formula  system  functional  remark  result
HCOOH adsorbed on α-cristobalite SiO2(101) with 2.4 OSiMe3 and 2.4 OH per nm²  coverage 0.61 per nm², intact  ωB97M-V//r2SCAN+rVV10  not checked against measurements; distant slab atoms move, so it may depend on the cell's size; one of several forms of this termination; at best metastable, as a reacted form is lower in r2SCAN+rVV10  adsorption energy (negative if bound) -0.75 eV
an O vacancy in amorphous In-Ga-Zn oxide (In:Ga:Zn = 2:1:3)  162-atom sample no. 3  r2SCAN meta-GGA  a learned potential made the glass; not checked against measurements  mean energy over all O sites relative to the most stable form found, charge +2, each only locally relaxed 1.79 eV; standard deviation of the energy among all O sites at charge state +2 after local relaxation only 0.71 eV